Simulation summary

1. silicon (Si), substitutional sulfur paired with substitutional tellurium, q = +2: r2SCAN (remark: such values missed their lab check; one k-point can split like atoms by about 0.3 eV; the frozen core may make Si's shifts 10 to 20% too large) initial-state Si 2p core-level shift ΔE_B with respect to the perfect crystal for the atom at 5.2 Å from the defect centre 0.43 eV, initial-state Si 2p BE shift vs. the perfect crystal (avg. of 2 atoms, 5.3 Å from defect center) 0.43 eV